DFT results

Crystal	Theory	Remark	Electron Schottky barrier [eV]	Hole Schottky barrier [eV]
fcc Co(100)/α-B6O(01-12)	r²SCAN+rVV10 with HSE06 band edges	this method failed a lab check: a barrier's change between two metals on one substrate	1.22	1.58
orthorhombic Ni3B(010)/antifluorite Na2Te(111)	r²SCAN+rVV10 with HSE06 band edges	this method failed a lab check: a barrier's change between two metals on one substrate	0.472	2.25
monolayer MoSSe (Se side down) on Mg(0001)	r²SCAN+rVV10 with HSE06 band edges	this method failed a lab check: a barrier's change between two contacts, against spectra	0.560	1.39
Ba deposited on BAs(001)	r²SCAN with HSE06 band edges	this method failed a lab check: a barrier's change between two contacts on one III–V crystal; this method failed a lab check: a barrier's change between two nitrides or other such compounds on Si or Ge	1.42	0.343
hexagonal Nb3Te4(10-10)/cubic CdF2(110)	r²SCAN+rVV10 with HSE06 band edges	this method failed a lab check: a barrier's change between two metals on one substrate	0.188	5.04
hexagonal Dy(10-11)/cubic CaO(100)	r²SCAN+rVV10 with HSE06 band edges	this method failed a lab check: a barrier's change between two metals on one substrate; 4f levels left out	0.537	4.77
hexagonal V2AlC(0001)/cubic ZnS(110), coincidence cell 3	r²SCAN+rVV10 with HSE06 band edges	this method failed a lab check: a barrier's change between two metals on one substrate	0.812	2.59
pyrite-type PdAs2(100)/cubic BaSnO3(110), coincidence cell 3	r²SCAN+rVV10 with HSE06 band edges	this method failed a lab check: a barrier's change between two metals on one substrate	-0.522	3.11